Computed values

compound; system; theory; remark; result
a free-standing (101) film of 3 cation layers cut from rutile (P42/mnm) TiO2; bare; LDA on r2SCAN+rVV10 geometries; not checked against measurements; "surface formation energy (mean of both faces) 1.5 J m-2; absolute electrostatic potential energy difference between the vacuum regions on either side of the slab 0.00 eV"
substrate-free Hf0.5Zr0.5O2 film 8 cation layers thick, cut parallel to the (011) plane of the monoclinic P21/c crystal; layer-by-layer Hf/Zr alternation, 1 O per surface exchanged for F (2 F per O) in a 38 Å² cell; PBEsol on r2SCAN+rVV10 geometries; not checked against measurements; "surface formation energy (mean of both faces, relative to the crystal and free HF and H2O at 0 K) 0.2 J m-2; energy measured from bulk monoclinic (P21/c) and reservoirs of free HF and H2O at 0 K 73.0 meV per cation; E_sub per substitution of 2 F for one O on the pristine slab, using HF and producing H2O (negative when energetically favoured) -3.074 eV; absolute electrostatic potential energy difference between the vacuum regions on either side of the slab 0.03 eV"
substrate-free HfO2 film 8 cation layers thick, cut parallel to the (001) plane of the monoclinic P21/c crystal; 2 O replaced by 2 F apiece on each surface per 26 Å² cell; PBEsol on r2SCAN+rVV10 geometries; not checked against measurements; "surface formation energy (mean of both faces, relative to the crystal and free HF and H2O at 0 K) -0.9 J m-2; energy measured from bulk monoclinic (P21/c) and reservoirs of free HF and H2O at 0 K -184.3 meV per cation; E_sub per substitution of 2 F for one O on the pristine slab, using HF and producing H2O (negative when energetically favoured) -2.137 eV; absolute electrostatic potential energy difference between the vacuum regions on either side of the slab 0.00 eV"
a free-standing (110) film of 6 cation layers cut from tetragonal (P42/nmc) ZrO2; indexed on a 3.6 × 3.6 × 5.2 Å cell, with 1 × (3 O replaced by 2 N) on each face per 26 Å² cell; LDA on r2SCAN+rVV10 geometries; "not checked against measurements; it may have no barrier to the lower form; only metastable"; "surface formation energy (mean of both faces, relative to the crystal and free NH3 and H2O at 0 K) 5.1 J m-2; energy measured from bulk monoclinic (P21/c) and reservoirs of free NH3 and H2O at 0 K 1448.7 meV per cation; energy to replace 3 O of the bare film with 2 N, using NH3 and producing H2O (negative if favored) 4.811 eV; absolute electrostatic potential energy difference between the vacuum regions on either side of the slab 1.60 eV"